Simulation summary

r²SCAN shifted to the HSE06 gap predicts that KCuThS3 (Cmcm) has a long-wavelength refractive index of 2.29, an electronic dielectric constant of 5.23, a n at 589 nm of 2.41, a long-wavelength birefringence of 0.220, a birefringence value (Δn) at λ = 589 nm of 0.276 and an Abbe value of 13.

r²SCAN shifted to the HSE06 gap gives Na3Ta3WN8 (R-3m) a long-wavelength refractive index of 2.86, an electronic dielectric constant of 8.18, a n at 589 nm of 3.58, a long-wavelength birefringence of 0.778, a birefringence value (Δn) at λ = 589 nm of 1.484 and a direct absorption onset at α = 1 μm⁻¹ of 2.08 eV.

r²SCAN+U shifted to the HSE06 gap gives Tl2UCl6 (C2/m) a long-wavelength refractive index of 1.85, an electronic dielectric constant of 3.44, a n at 589 nm of 1.89, a long-wavelength birefringence of 0.048, a birefringence value (Δn) at λ = 589 nm of 0.054 and an Abbe value of 30.

r²SCAN+rVV10 shifted to the HSE06 gap gives C22H15ClN2 (P-1) a long-wavelength refractive index of 1.89, an electronic dielectric constant of 3.55, a n at 589 nm of 1.97, a long-wavelength birefringence of 0.256, a birefringence value (Δn) at λ = 589 nm of 0.327 and an Abbe value of 12.

r²SCAN shifted to the HSE06 gap gives Lu2HgS4 (Fd-3m) a long-wavelength refractive index of 2.54, an electronic dielectric constant of 6.47, a n at 589 nm of 2.64, a direct absorption onset at α = 1 μm⁻¹ of 1.25 eV, a computed absorption edge offset above Eg of 0.03 eV and a direct absorption onset at α = 10 μm⁻¹ of 3.29 eV.

r²SCAN shifted to the HSE06 gap predicts that KCuPdF6 (P2) has a long-wavelength refractive index of 1.59, an electronic dielectric constant of 2.53, a n at 589 nm of 1.73, a long-wavelength birefringence of 0.123, a birefringence value (Δn) at λ = 589 nm of 0.362 and a direct absorption onset at α = 1 μm⁻¹ of 2.10 eV.

r²SCAN+U+rVV10 shifted to the HSE06 gap predicts that KVCl4 (I-4) has a long-wavelength refractive index of 1.73, an electronic dielectric constant of 2.98, a n at 589 nm of 1.77, a long-wavelength birefringence of 0.017, a birefringence value (Δn) at λ = 589 nm of 0.019 and an Abbe value of 23.

r²SCAN shifted to the HSE06 gap predicts that BaTbPuO6 (P-31c) has a long-wavelength refractive index of 2.03, an electronic dielectric constant of 4.14, a n at 589 nm of 2.12, a long-wavelength birefringence of 0.139, a birefringence value (Δn) at λ = 589 nm of 0.161 and an Abbe value of 14.

r²SCAN+rVV10 shifted to the HSE06 gap gives P4S3 (Pnma) a long-wavelength refractive index of 2.40, an electronic dielectric constant of 5.75, a n at 589 nm of 2.52, a long-wavelength birefringence of 0.107, a birefringence value (Δn) at λ = 589 nm of 0.119 and an Abbe value of 15.

r²SCAN shifted to the HSE06 gap predicts that Cu2MgO4 (I41/amd) has a long-wavelength refractive index of 2.23, an electronic dielectric constant of 4.96, a n at 589 nm of 2.39, a long-wavelength birefringence of 0.703, a birefringence value (Δn) at λ = 589 nm of 0.814 and a direct absorption onset at α = 1 μm⁻¹ of 2.77 eV.

r²SCAN+rVV10 shifted to the HSE06 gap predicts that Tl3La2HoSe6 (C2/m) has a long-wavelength refractive index of 2.68, an electronic dielectric constant of 7.21, a n at 589 nm of 2.93, a long-wavelength birefringence of 0.039, a birefringence value (Δn) at λ = 589 nm of 0.051 and a direct absorption onset at α = 1 μm⁻¹ of 2.86 eV.

r²SCAN+rVV10 shifted to the HSE06 gap predicts that PbBi2Po2S2 (R-3m) has a long-wavelength refractive index of 4.52, an electronic dielectric constant of 20.4, a n at 589 nm of 6.08, a long-wavelength birefringence of 0.235, a birefringence value (Δn) at λ = 589 nm of 0.991 and a direct absorption onset at α = 1 μm⁻¹ of 1.02 eV.